First-principles data

Formula & Symmetry & Theory & Result \\
\hline
Fe$_{2}$(C$_{2}$O$_{4}$)(HPO$_{4}$)$_{2}$·2H$_{2}$O & P-1 & r²SCAN+U+rVV10 & maximum spin moment within an atomic sphere 3.98 μB \\
Ba$_{2}$O$_{6}$RuSn & Fm-3m & DFT-r2SCAN & maximum spin moment within an atomic sphere 1.11 μB \\
Eu$_{2}$Ga$_{9}$Rh$_{3}$ & Cmcm & DFT-r2SCAN & maximum spin moment within an atomic sphere 6.71 μB; ΔE (lowest non-altermagnetic order minus lowest altermagnetic order) 0.0 meV per magnetic atom \\
Co$_{2}$F$_{7}$K$_{3}$ & C2 & r²SCAN+U & maximum spin moment within an atomic sphere 2.62 μB; ΔE (lowest non-altermagnetic order minus lowest altermagnetic order) -34 meV per magnetic atom \\